Computed values

Crystal & Case & Method & Remark & Imaginary frequency ν‡ with the rest of the glass network frozen [1/cm] & Internuclear distance r between the attacked silicon and the leaving carbon [angstrom] & d(Si–O) between the attacked atom and the O from the molecule [angstrom] & r(O_mol···H_transferred) [angstrom] & Separation between the departing carbon and the hydrogen being transferred [angstrom] \\
\hline
a-SiCN:H (39 at.% H, Si$_{36}$N$_{22}$C$_{28}$H$_{54}$) & reaction Si-CH3 + CH3OH → Si-OCH3 + CH4 of one molecule with one Si-CH3 bond, transition state of attack on Si (linked to 1 N, 3 C) with C leaving (linked to 3 H, 1 Si, at 111°/111°/112° to the bond), for one representative linkage of 1.87 Å & r2SCAN+rVV10 & the glass is a bond-switching model & 1031 & 2.28 & 2.08 & 1.29 & 1.31 \\